{"formula": "Y2PbSi", "sg": "Amm2", "xc": "r2SCAN meta-GGA", "polycrystalline transverse sound velocity [km/s]": 2.571, "Debye temperature from elastic wave velocities [K]": 289.1}